Simulation summary

formula  case  functional  remark  apparent activation barrier, referenced to the gas-phase reactant [eV]
surface reaction CH3OH* → CH3O* + H* over Ru(0001) at a chd coverage of 1.9 per nm²  1.59 nm² cell, chd: 1,3-cyclohexadiene  optB88-vdW//rev-vdW-DF2  the same calculation in rev-vdW-DF2 missed its lab check on clean surfaces' barriers; any barrier to entering the layer is left out  -0.07